nitrogen incorporated in place of oxygen in an amorphous In-Zn-O network (In-to-Zn ratio of 1 to 3) (charge -1, as a nitride ion, with N bonded to Zn at 1.87 Å, Zn at 1.94 Å, Zn at 1.97 Å, In at 2.08 Å) was studied in r²SCAN (remark: a learned potential made the glass), where its highest harmonic wavenumber of the defect's atoms, with the host held equals 669 cm-1 and its Bader charge of that N equals -1.50 e.